Calculated properties

We ran DFT-r2SCAN on the hafnium self-interstitial in monoclinic hafnium oxide in P2_1/c (charge +4, atom: Hf with 7 O at 1.96 to 2.36 Å and 1 Hf at 2.67 Å, bonded to the defect's own Hf) and found that its ground-state Bader charge of Hf is 2.54 e and its Bader charge difference Δq of Hf (defective minus pristine crystal) is -0.11 e.